Calculated properties

Crystal & Symmetry & Functional & Average volume per atom [Å^3/atom] \\
\hline
Rh$_{3}$Al & Pm$\bar{3}$m & LDA & 13.3 \\